Pd incorporated on the Bi sublattice (PdBi) in BiY2O2 (space group I4/mmm, #139) (1 in every 5 substituted) was studied in DFT-PBEsol, where its DOS near EF (about ±0.4 eV) equals 0.133 states/eV per atom.
Bi substituting for Se (site 3 of 7) in Zr2Pt2SSe7 (space group P3m1) (1 in 21) was studied in r2SCAN+D3(BJ), where its DOS near EF (about ±0.4 eV) equals 0.224 states/eV per atom.
Within optB88-vdW, a neutral F interstitial in Sr2Zr2Sb2OF2 (space group I4/mmm) (36-atom cell) is found to have a DOS near EF (about ±0.4 eV) of 0.284 states/eV per atom.
CuIn4 (space group C2/m) was studied in DFT-r2SCAN, where its DOS near EF (about ±0.4 eV) equals 0.370 states/eV per atom.
Within DFT-PBEsol, ordered Ta0.25Nb0.75Ni (space group I4mm, #107) is found to have a DOS near EF (about ±0.4 eV) of 0.676 states/eV per atom, a G_VRH of 64.69 GPa, a Young's modulus (Voigt–Reuss–Hill average) of 176.4 GPa, a highest Gamma-point phonon wavenumber of the calculated cell of 246.1 cm^-1, a formation energy referenced to the P4/nmm phases of TaNi and NbNi of 0.040 meV atom⁻¹ and a ν (Hill average) of 0.363.
Within r2SCAN+rVV10, Co incorporated on the Mo sublattice (CoMo) in A15 AlMo3 (space group Pm-3n, #223) (4.17% Co doping) is found to have a DOS near EF (about ±0.4 eV) of 0.514 states/eV per atom.
Within BEEF-vdW, neutral interstitial O (O_i) in PtSTe (space group C2/m, #12) (simulation box of 36 atoms) is found to have a DOS near EF (about ±0.4 eV) of 0.251 states/eV per atom.
Br substituting for Se (site 4 of 4) in Pt5PdSe12 (space group C2/m) (1 in 24) was studied in rVV10, where its DOS near EF (about ±0.4 eV) equals 0.282 states/eV per atom.
In substituting for Ge in YPt2Ge (space group Pnma) (1 in 8) was studied in r2SCAN-L, where its DOS near EF (about ±0.4 eV) equals 0.347 states/eV per atom.
A neutral In monovacancy (VIn) (site 1 of 2) in In3CuAg12 (space group P4/mmm, #123) (simulation box of 32 atoms) was studied in DFT-PBEsol, where its DOS near EF (about ±0.4 eV) equals 0.291 states/eV per atom.
Within DFT-PBEsol, a neutral Ge monovacancy (VGe) in Pt6LaGe3Si (space group P-6m2, #187) (simulation box of 33 atoms) is found to have a DOS near EF (about ±0.4 eV) of 0.421 states/eV per atom.
Sn3AuSb (space group P1, #1) was studied in DFT-PBEsol, where its DOS near EF (about ±0.4 eV) equals 0.450 states/eV per atom.
P substituting for Si (site 1 of 8) in GeSi8C (space group R3m) (1 in 32) was studied in DFT-PBEsol, where its DOS near EF (about ±0.4 eV) equals 0.096 states/eV per atom.
In3CuPd12 (space group P4/mmm, #123) was studied in DFT-r2SCAN, where its DOS near EF (about ±0.4 eV) equals 0.747 states/eV per atom.
Ce incorporated on the Sr sublattice (CeSr) in tetragonal CuSrO2 (1 in every 8 substituted) was studied in PBEsol+U (remark: doubtful), where its DOS near EF (about ±0.4 eV) equals 0.151 states/eV per atom.
Within r2SCAN+D3(BJ), ReWSSe3 (space group Pmn21, #31) is found to have a DOS near EF (about ±0.4 eV) of 0.448 states/eV per atom.
Y2Pt5Si2 (space group P4/mmm) was studied in r2SCAN+SOC, where its DOS near EF (about ±0.4 eV) equals 0.372 states/eV per atom.
Within DFT-r2SCAN, neutral interstitial H (H_i) in Al2RhZr6 (space group P-62m, #189) (simulation box of 27 atoms) is found to have a DOS near EF (about ±0.4 eV) of 0.896 states/eV per atom.
Within mBEEF, Ag8LaTe6 (space group R-3, #148) is found to have a DOS near EF (about ±0.4 eV) of 0.402 states/eV per atom.
Lu incorporated on the La sublattice (LuLa) in ZnIrYLa (space group F-43m, #216) (1 in every 8 substituted) was studied in DFT-r2SCAN, where its DOS near EF (about ±0.4 eV) equals 0.537 states/eV per atom.
A neutral Au-on-Zr antisite (11-fold site) in Zr6AuBi2 (space group P31m) (27-atom cell) was studied in BLYP, where its DOS near EF (about ±0.4 eV) equals 0.867 states/eV per atom.
A neutral native Ca interstitial (Ca_i) in SnPd2Ca (space group P63/mmc, #194) (simulation box of 32 atoms) was studied in DFT-HSE06, where its DOS near EF (about ±0.4 eV) equals 0.373 states/eV per atom.
Within HSE03, In incorporated on the Sn sublattice (InSn) (6-fold site) in Sn2Ca (space group R-3m, #166) (6.25% In doping) is found to have a DOS near EF (about ±0.4 eV) of 0.111 states/eV per atom.
Ti5Te4 (space group I4/m) was studied in BEEF-vdW, where its DOS near EF (about ±0.4 eV) equals 0.932 states/eV per atom.